* gas-phase formation of MoBr3I and SiH2BrI from MoBr4 and SiH2I2 via ligand exchange: transition-state theory with Eckart tunneling on ωB97M-V//ωB97X-D3(BJ) (remark: not checked against measurements) common logarithm of the high-pressure limiting rate coefficient in cm³ molecule⁻¹ s⁻¹ at 100 °C -25.3, common logarithm of the high-pressure limiting rate coefficient in cm³ molecule⁻¹ s⁻¹ at 200 °C -23.2, common logarithm of the high-pressure limiting rate coefficient in cm³ molecule⁻¹ s⁻¹ at 300 °C -21.7, common logarithm of the high-pressure limiting rate coefficient in cm³ molecule⁻¹ s⁻¹ at 400 °C -20.7
* h-BN (space group P63/mmc), B on N's site next to Be on B's site, at the measured lattice, charge 0, spin 1/2, about Cs symmetry, nucleus: N with 3 B at 1.41 to 1.46 Å, 2.66 Å from the atom with the most spin, mean of 2 alike: PBEsol on HSE06 geometries (remark: the sign means little, as η is near 1) ¹⁴N quadrupole coupling constant e²qQ/h -0.65 MHz
* first transition state in water of acid Si-O bond hydrolysis in Si(OSiH3)(OH)2-OSiH3, cluster model of SiO2, with H3O⁺, no further explicit waters, etchant at 1 mol/L, associative path; at this point: Si-O forms: B3LYP-D4/C-PCM Si–O distance to the leaving group 1.770 Å, imag. freq. (abs. value) 121 cm-1, bond-forming Si–O distance 2.696 Å, angle of the bond being formed to the leaving-group bond 169 degrees
* CuAu-type GaInAs2, Be-H pair (Be_Ga–H_i), In and Ga in alternate (001) planes (the real alloy is mostly random), charge 0, Cs symmetry, local vibrational mode: the highest of 6, mainly a stretch of As-H: r2SCAN (remark: the cell may be too small) fraction of the mode's kinetic energy localized on the defect's H atom 0.99, angle between the c axis and the displacement of the defect H atom 52 degrees
* TaN (space group P-62m), carbon trapped by the tantalum vacancy, energetically preferred inequivalent Ta site, 1-fold N coordination of C, host N moved off the lattice sites: r2SCAN (remark: rough, from a coarse k-mesh) relaxation volume ΔV_rel -0.8 Å³
* isolated Sr atom on substrate-free 1T-PtSe2 single layer with a cross-layer Se vacancy pair on nearest-neighbour top and bottom sites: rev-vdW-DF2 on r²SCAN+rVV10 geometries (remark: the same calculation in r2SCAN+rVV10 missed its lab check) binding energy at the most stable site, relative to the free atom (positive = bound) 4.43 eV, saddle-point energy for permeation relative to the free atom -2.82 eV, energy at the most stable site relative to an adatom on the pristine sheet -2.19 eV, energy of the penetration transition state referenced to the adatom on the pristine sheet -0.59 eV
* beta-Ga2O3, Ca-vacancy pair (CaGa–VGa), 4-fold O-coordinated Ga site (mean distance 1.84 Å) and 6-fold O-coordinated Ga site (mean distance 2.00 Å), total magnetic moment 0 μB for q = -2 and 1 μB for q = -3, metastable configuration for q = -2: HISS + one-dimensional multiphonon theory with HSE06 coupling (remark: one charge is never the lowest (negative U); may be a broken-symmetry spin state; the pair isn't bound at some charges; an unsure charge correction; the carrier's state changes on the way, so the curve is extrapolated; from an extrapolated curve; such values missed their lab check badly, and real capture can be far faster) electron capture cross-section σ_n at 300 K via direct multiphonon emission, defect charge q = -2 before capture 7.6e-23 cm²
* amorphous In-Zn mixed oxide with a molar In-to-Zn ratio of 2:1, O atom (bonded to 3 In; 1.73 Å from the defect) at interstitial H (charge +1; as a hydroxyl; nearest metals In at 2.6 Å, In at 2.7 Å, In at 3.0 Å, In at 3.1 Å and In at 3.1 Å): HSE06 on r²SCAN geometries (remark: such values missed their lab check; a learned potential made the glass; includes a lasting rearrangement of the glass) ¹⁷O quadrupole coupling constant (C_Q) -2.50 MHz